* tetragonal (P42/nmc) HfO2 with Sc on 6.25% of the cation sites and compensating vacancies on 1.56% of the O sites, clamped to the polar phase's (111) plane at -1% biaxial strain, in its own lowest orientation, one quasi-random Hf30Sc2O63 cell: LDA (remark: the same calculation in r2SCAN+rVV10 missed its lab check; the tetragonal cell is distorted, and is tetragonal only on average) ΔE vs. polar Pca21 film 31.9 meV per formula unit
* F-terminated α-Al$_{2}$O$_{3}$(0001) (10.2 F/nm²), reaction AlI* + F* + HI(g) → AlI2* + HF(g) at a top Al atom (originally bonded to 3 F and 3 O), in a rebuilt form of the surface, 1.37 nm² cell: rev-vdW-DF2//r2SCAN+rVV10 (remark: not checked against measurements; a state may be metastable; the surface has many rebuilt forms, and lower ones may exist) reaction energy of ligand uptake 0.64 eV
* aqueous equilibrium [Hg(SO4)(H2O)5] + SO4²⁻ ⇌ [Hg(SO4)2(H2O)4]²⁻ + H2O, ligand, in any protonation state: sulfate: ωB97M-V/SMD//B3LYP-D4 with no outer waters (remark: this method missed its lab check; the method's mean absolute error on like measurements is 9.3 log units) decadic logarithm of the complexation constant at 25 °C 7.3, standard Gibbs free energy of reaction at 25 °C -41.5 kJ mol⁻¹
* Si-C bond breaking by F⁻ in the water-solvated Si(OH)$_{3}$-CH$_{3}$ cluster model of a low-dielectric-constant organosilicate, 4 further explicit waters, etchant at 1 mol/L, associative path: DLPNO-CCSD(T)/CBS//B3LYP-D4 plus ωB97M-V/SMD solvation (remark: this method missed its lab check; the change with temperature is unreliable) lg(k/s⁻¹) per bond from Eyring theory at 80 °C and c(etchant) = 1 mol/L -12.7
* near-interface interstitial H atom in the Si$_{3}$N$_{4}$-on-GaN(1-100) stack, 5.8 Å into the GaN from interface 2, bonded to 1 Ga + 1 N at charge +1, bonded to 3 Ga at charge -1: HSE (remark: one site in one model; one charge is only metastable; the H stays a proton, with its electrons on the stack's own atoms; this method missed its lab check; includes rebonding) vertical charge transition level above the GaN VBM (charge 0 → +1) 2.50 eV, reorganization energy in the final charge state, q = 0 → +1 1.02 eV, configuration-coordinate difference ΔQ between the +1 and 0 charge states 7.1 amu^½ Å
* bare W(110) surface, I atom (bonded to Si, and to W of the surface; one of 2 alike) of intact adsorbed SiH2I2, coverage 0.88 per nm²: PBEsol ΔSCF on r2SCAN+rVV10 geometries (remark: not checked against measurements; at best metastable, as a reacted form is lower) ΔBE(I 3d5/2) vs. I bonded to Si in SiH$_{2}$I$_{2}$(g) (adsorbate-free surface work function Φ added) -2.09 eV
* amorphous-phase Ga$_{2}$O$_{3}$, Ga atom (bonded to 5 O; 3.27 Å from the defect) at interstitial H (charge -1; as H on metal; nearest metals Ga at 1.5 Å, Ga at 2.4 Å, Ga at 3.1 Å, Ga at 3.2 Å and Ga at 3.3 Å): r²SCAN (remark: such values missed their lab check; a learned potential made the glass; usually not the lowest form at this charge) quadrupole interaction constant C_Q of the ⁷¹Ga nucleus 7.6 MHz, asymmetry parameter η of the electric field gradient tensor 0.62
* amorphous InGaZnO$_{4}$ with 6.9 OH groups/nm², C atom (in C3H10NOSn; bonded to 3 H and Sn) of the adsorbed product of the step O-SnMe(NMe2)2* + H2O → O-SnMe(NMe2)(OH)* + HNMe2 (earlier: SnMe(NMe2)3 binds at O-H and loses NMe2 as HNMe2), coverage 0.86 per nm²: HSE06 ΔSCF on r2SCAN+rVV10 geometries (remark: not checked against measurements; one small patch, and a learned potential made the glass; the surface is metastable, as it has a lower form; the product may have lower forms) core-level C 1s binding-energy shift (relative to C bonded to 3 H and Sn in gaseous SnMe(NMe2)3) -0.17 eV
* MnCl$_{2}$(10-14) surface, reaction Mn(CH3CN)2* + 2 Cl* → Mn vacancy + MnCl2(CH3CN)2(g) at a top Mn atom (originally bonded to 5 Cl), 1.58 nm² cell: r2SCAN+rVV10 (remark: not checked against measurements; a state may be metastable) desorption energy of the etching product 2.68 eV
* AlOs (Pm-3m, #221), Rh diffusion by exchange with a vacancy, on Os's site, paired with a vacancy of Os: PBEsol on r2SCAN geometries (remark: the same calculation in r2SCAN missed its lab check) E$_{a}$ for diffusion at constant c$_{v}$ 2.99 eV
* HfC (Fm-3m, #225), Sn-for-Hf substitution (Sn$_\text{Hf}$): PBEsol on r2SCAN geometries (remark: not checked against measurements) heat of solution of tin (references: bulk Sn and bulk Hf) 6.06 eV
* the gas-phase ligand exchange Sc(Me-amd)Cp2 + AlH3 → ScH(Me-amd)Cp + AlH2Cp, Me-amd: N,N'-dimethylacetamidinate: collision-limit rate theory on PBE0-D3(BJ)//ωB97X-D3(BJ) (remark: not checked against measurements; no saddle was found, and the real rate may be far lower; the pair may be trapped as a complex) log10 rate constant (upper bound, cm3 molecule-1 s-1, 100 °C, high-P limit) -22.5, log10 rate constant (upper bound, cm3 molecule-1 s-1, 200 °C, high-P limit) -19.3, log10 rate constant (upper bound, cm3 molecule-1 s-1, 300 °C, high-P limit) -17.2, log10 rate constant (upper bound, cm3 molecule-1 s-1, 400 °C, high-P limit) -15.7
* hexafluorobutadiene adsorbed on a free monolayer of WS2, coverage 0.72 per nm², intact: r2SCAN+rVV10 adsorbate charge state from Bader charge analysis (net charge, electron gain negative) -0.03 e, change in vacuum level on adsorption -0.06 eV
* second saddle point on the aqueous F⁻ cleavage path of the Si-Si bond of SiF$_{3}$-Si(OH)$_{3}$ (cluster model of silicon), 3 further explicit waters, etchant at 1 mol/L, associative path; at this point: Si-O forms and H transfer: ωB97M-V/SMD//B3LYP-D4 bond order (Wiberg) of the Si–Si linkage to the departing fragment 0.73, IAO-derived charge of the silicon center 1.67 e, IAO charge on the leaving Si 1.29 e, Wiberg bond index of the forming Si–O bond 0.43
* gaseous In(allyl)Me2, name: (allyl)dimethylindium: r2SCAN-D4//ωB97X-D3(BJ) (remark: not checked against measurements) adiabatic electron affinity 0.62 eV, anion VDE 1.23 eV
* amorphous SiO$_{2}$ with 4.1 × 10¹⁴ F atoms/cm², etch step (*O)2SiF2 + CF2(g) → (*O)SiF2-CF2-*O (CF2 inserting into the Si-O back bond; once the site has reacted with 1 HF), at a site with one Si that starts bonded to F at 1.56, F at 1.57, O at 1.60 and O at 1.60 Å, whose 1.60 Å bond breaks, 1.45 nm² cell: HSE06-D3(BJ)//r2SCAN+rVV10 with a CCSD(T) cluster correction (remark: r2SCAN+rVV10 missed its lab check on barriers; one patch of a glass that a learned potential made; one site of one small amorphous model; the surface is metastable, as it has a lower form) intrinsic activation barrier (referenced to the adsorbed reactants) 0.93 eV, E$_{TS}$ (relative to separated reactants) 0.71 eV, reverse activation energy 1.23 eV, overall E$_{a}$ (max. rise from any state to a later state) 0.93 eV
* reaction Co(Me-amd)2* → Co(Me-amd)* + Me-amd* on Si-terminated CoSi2(111) precovered with 2.0 Me-amd per nm², 1.49 nm² cell, Me-amd: N,N'-dimethylacetamidinate: harmonic transition-state theory on optB88-vdW//rev-vdW-DF2 (remark: the same calculation in rev-vdW-DF2 missed its lab check on clean surfaces' barriers; the layer rearranges into a higher form than its reference, and a lower one may exist; no saddle was found on the path; may be too fast, as any rise to the separated fragments isn't counted) log10 of the forward rate coefficient in s⁻¹ at 200 °C 11.3, log10 of the forward rate coefficient in s⁻¹ at 300 °C 11.6, log10 of the forward rate coefficient in s⁻¹ at 400 °C 11.8, log10 of the reactive sticking coefficient at 300 °C, neglecting site blocking by the layer 0.0
* Ge-I, Bi–vacancy pair (E center) (V$_\text{Ge}$–Bi$_\text{Ge}$), at the measured lattice, charge 0, spin 1/2, about Cs symmetry, nucleus: Ge with 3 Ge at 2.47 to 2.50 Å, with the most spin, mean of 2 alike: HSE (remark: probably depends on the cell's size; sensitive to the k-mesh) net unpaired spin inside the atomic Voronoi polyhedron 0.197 electrons, s-orbital spin population in the atom's PAW sphere 0.030 electrons, p-projected spin magnetization within the atom's PAW sphere 0.088 electrons
* Si$_{2}$Cl$_{6}$* → 2 SiCl$_{3}$* step on MoSi$_{2}$(112) (tetragonal, Si-terminated) at an O precoverage of 9.7 atoms per nm², 1.24 nm² cell: harmonic transition-state theory on rev-vdW-DF2 (remark: this method missed its lab check on clean surfaces' barriers; the surface itself rearranges; counts from the reactant's rearranged layer; the top may be too high, as its layer is in a higher form than the reactant's; the search may have missed a lower arrangement of the layer; may include a further rebuilding of the surface; a lower path may have been missed; only an estimate, as no saddle converged; may be too fast, as any rise to the separated fragments isn't counted) log10 of the reactive sticking coefficient at 300 °C, neglecting site blocking by the layer -17.4
* the aqueous cleavage of the Si-Si bond of SiF3-SiH2PH2 (a cluster model of phosphorus-doped silicon) by HF2⁻, 3 further explicit waters, etchant at 1 mol/L, associative path: DLPNO-CCSD(T)/CBS//B3LYP-D4 plus ωB97M-V/SMD solvation (remark: this method missed its lab check; the change with temperature is unreliable) lg(k/s⁻¹) per bond from Eyring theory at 80 °C and c(etchant) = 1 mol/L 3.8
* beta-Si$_{3}$N$_{4}$ (P6$_{3}$/m, #176), Hf–C defect pair (Hf$_\text{Si}$–C$_\text{Si}$), charge +1, spin 1/2, about C1 symmetry, nucleus: N with 2 Si at 1.73 Å, with the most spin: r2SCAN on HSE06 geometries (remark: in a test radical the isotropic part was over 25% off the all-electron value) ¹⁴N isotropic hyperfine coupling constant 46.0 MHz, ¹⁴N anisotropic hyperfine constant b (A∥ = a + 2b) 35.7 MHz
* amorphous MoN with one Mo atom replaced by B, mean over sites: RPBE on r2SCAN geometries (remark: not checked against measurements; a learned potential made the glass; only 1 site gave a value; sites were chosen for an easy hop of the host's atom) binding energy of the solute–V_Mo pair at neighbouring sites (positive = bound) 0.61 eV
* protolytic elimination of CH$_{3}$OH from Si(OCH$_{3}$)$_{4}$ + PH$_{3}$ to form CH$_{3}$OSi(OCH$_{3}$)(PH$_{2}$)OCH$_{3}$ in the gas phase: PW6B95-D3(BJ)//ωB97X-D3(BJ) (remark: the same calculation in ωB97M-V missed its lab check on activation energies) enthalpic barrier at 298 K from infinitely separated reactants along the singlet reaction path 202.1 kJ mol⁻¹
* otherwise H-saturated Si(111) surface, band of the symmetric Si-H stretch of SiH2 bonded to two Si (one mode per cell) at the reacting site after the step Si2H6(g) → Si2H5* + H* (at two neighbouring top atoms (bare Si and bare Si)), 1.2 nm² cell: rev-vdW-DF2 (remark: not checked against measurements; the product may have lower forms) IR band intensity per simulation cell (electric field along the surface normal) 2.3 km/mol
* a single Co adatom on Cu(100) under 3% of biaxial compression: RPBE (remark: not checked against measurements) E$_{d}$ (hopping, easiest direction) 0.511 eV, adatom–surface atom exchange barrier, E$_{ex}$ 0.923 eV
* bare Co(0001) surface, Cl atom (in Cl3Si; bonded to Si) of the adsorbed product of the step SiCl4 → SiCl3* + Cl*, coverage 1.19 per nm²: PBEsol ΔSCF on r2SCAN+rVV10 geometries (remark: its lab check passed, but had no case like this; the product may have lower forms) Cl 2p3/2 BE (vs. E$_{F}$, one-point calibration to experiment) 198.89 eV
* three-coordinated Ge defect (2 × Ge, 1 × O neighbors) near the interface of Ge(001) with GeO$_{2}$, 0.9 Å into the Ge from interface 1, total charge -1, reaction: Ge-H → bare Ge + H in a nearby bond: r²SCAN (remark: one path at one site in one model; more than one step, with one saddle converged; a carrier stays in the bands, so the reacting atoms have another charge; not checked against measurements) activation barrier in the forward direction 1.92 eV, reverse activation energy 0.67 eV
* O-covered Au(111) at a coverage of 10.3 O atoms/nm², starting from the clean surface, 0.87 nm² cell: r2SCAN+rVV10 (remark: a rebuilt layer, which a real surface needn't reach; this method missed its lab check on level shifts) work function 5.93 eV, work-function difference, modified minus unmodified surface 0.66 eV
* bixbyite In2O3 (Ia-3), interstitial F, charge 0, C1 symmetry, local vibrational mode: the highest of 2, mostly of atoms other than the defect's F: r²SCAN fraction of the mode's kinetic energy on one O atom 2.47 Å from the defect F atom 0.63, fractional contribution to the mode kinetic energy from an O atom in the neighbourhood of the defect 0.10, mode kinetic energy fraction on the defect F 0.06
* cubic GaAs, H–Te defect pair (H$_\text{i}$–Te$_\text{As}$), charge 0, C3v symmetry, atom: the defect's H, with 1 Ga as neighbours: r²SCAN ω$_{E}$ (stiffest axis, all other atoms clamped) 1696 cm⁻¹, Einstein wavenumber along the intermediate principal axis (all other atoms fixed) 744 cm⁻¹, Einstein wavenumber along the softest principal axis (all other atoms fixed) 742 cm⁻¹
* amorphous indium-gallium oxide (3:1 In:Ga), O atom (bonded to 3 In; 3.55 Å from the defect) at an O vacancy (charge 0; the missing O was bonded to 4 In; nearest metals In at 1.7 Å, In at 2.2 Å, In at 2.4 Å, In at 2.8 Å and In at 3.3 Å): HSE06 on r2SCAN geometries (remark: such values missed their lab check; a learned potential made the glass; it may ionize in a larger cell) ¹⁷O quadrupolar coupling constant C_Q 6.82 MHz
* Cu(dmap) adsorbed on Al/Cu-terminated θ-CuAl2(101), dmap: 1-dimethylamino-2-propoxide: rev-vdW-DF2 smallest bond length between Cu of the adsorbate and Al of the surface 2.45 Å, minimum Cu-Cu bond length between adsorbate and surface 2.54 Å, smallest bond length between O of the adsorbate and Al of the surface 1.78 Å, smallest bond length between O of the adsorbate and Cu of the surface 2.13 Å, maximum C-C bond length within the adsorbate 1.53 Å, C–O bond distance in the adsorbate 1.42 Å